Calculated properties

NaSrPtH6 (F-43m); DFT-PBEsol; calculated density: 5.10 g/cm^3; D(EF): 0.13 per eV per atom
RbGaAl2Te5 (Cm); hybrid DFT (HSE06); computed smallest direct band-gap energy Eg,dir: 1.53 eV